{"formula": "cubic Ni₃Si (trinickel silicide)", "sg": "Pm3̄m", "case": "on the lattice of Ni3Ge", "xc": "DFT-PBEsol", "maximum spin magnetic moment on a single atom [μB]": 0.000, "Poisson's ratio (Hill)": 0.275, "polycrystalline longitudinal elastic wave velocity v_l [km/s]": 6.404, "transverse elastic wave velocity in the polycrystal [km/s]": 3.566, "Debye temperature from elastic constants [K]": 531.9}
{"formula": "NaMnTlO3", "sg": "Fddd", "xc": "PBE+U", "maximum spin magnetic moment on a single atom [μB]": 4.570}
{"formula": "ScBi2FeO6", "sg": "R3", "xc": "DFT-PBE", "remark": "not the ground state", "maximum spin magnetic moment on a single atom [μB]": 4.137}
{"formula": "cubic Ba₂OsGaO₆", "sg": "Fm3̄m", "case": "on the lattice of Sr2OsGaO6", "xc": "DFT (r2SCAN)", "maximum spin magnetic moment on a single atom [μB]": 1.308}
{"formula": "tetragonal Fe₂IrPd", "sg": "P4/mmm", "xc": "revPBE", "maximum spin magnetic moment on a single atom [μB]": 2.934}
{"formula": "triclinic Li₂FeAs₂O₇", "sg": "P1̄", "xc": "PBE+U", "maximum spin magnetic moment on a single atom [μB]": 3.750}
{"formula": "orthorhombic Fe₄TeSO₁₂", "sg": "Cmmm", "xc": "HSEsol", "maximum spin magnetic moment on a single atom [μB]": 3.382}
{"formula": "SrCaFe4O8", "sg": "Imm2", "xc": "DFT (r2SCAN)", "maximum spin magnetic moment on a single atom [μB]": 3.840}
{"formula": "ilmenite-type MnSnO3", "sg": "R-3", "case": "-0.75% uniaxial strain along [1-100]", "xc": "DFT-PBEsol", "maximum spin magnetic moment on a single atom [μB]": 4.303, "strain energy [meV per atom]": 0.361, "σ (uniaxial, tension positive) [GPa]": -1.273}
{"formula": "monoclinic Pd₂Ni₃", "sg": "C2/m", "case": "spins alternating (010) planes", "xc": "DFT-PBE", "maximum spin magnetic moment on a single atom [μB]": 0.426, "E − E(FM start) [meV per Ni atom]": 79.23}
{"formula": "K2Ta4Cr2O13", "sg": "C2/m", "xc": "DFT (r2SCAN)", "maximum spin magnetic moment on a single atom [μB]": 3.700}
{"formula": "monoclinic Gd₃Al₂P₄", "sg": "C2/c", "xc": "PBE+U", "maximum spin magnetic moment on a single atom [μB]": 6.990}